Formula  Symmetry  System  Method  Remark  Result
CdSn3Te4  P4/mmm  (110) surface, 9.3 Å film  hybrid DFT (HSE06)  doubtful: it includes the strain energy of another functional's geometry  surface energy 0.20 J/m2
hcp Au  -  (11-20) face, 5.7 Å thick layer  hybrid DFT (HSE06)  doubtful  density of states within about 0.2 eV of the Fermi level 0.380 states/eV per atom
FrKCl2  #166  -  PET-MAD-S 1.6+D3(BJ) (machine-learned potential)  without LO-TO splitting  top optical phonon 134 cm-1
Fe7Co2  #164  -  DFT (PBEsol)  without LO-TO splitting  top optical phonon 303 cm-1
CrMnAl  #107  (1 0 0) face, 7.1 Å thick layer  DFT (PBEsol)  doubtful  net moment 0.72 μB/atom
Pd2Te  #139  (0 0 1) face, 4.1 Å thick layer  DFT (PBEsol)  -  surface energy 1.44 J/m2
TiNiGa  P-62m  (10-10) surface, 11.6 Å film  DFT (r2SCAN)  -  surface energy 2.37 J/m2
Ti2FePt  #123  (1 1 0) face, 10.1 Å thick layer  DFT (r2SCAN)  -  density of states within about 0.2 eV of the Fermi level 0.861 states/eV per atom
MgPb2S2Se  P3m1  neutral S vacancy (next to 6 Pb), 24-atom cell, from the pure elements  r2SCAN+rVV10  -  defect formation energy 2.54 eV
LaPt2Ge  #62  -  optB88-vdW  doubtful: it includes the strain energy of another functional's geometry  energy of formation -0.93 eV/atom
CaPd4Bi2  P42/mnm  Hf substituting for Ca, 1 in 4  r2SCAN+SOC  doubtful: it includes the strain energy of another functional's geometry  substitution energy 1.46 eV
TlPS3  #71  (1 1 0) face, 10.2 Å thick layer  HISS  -  ionization energy 6.67 eV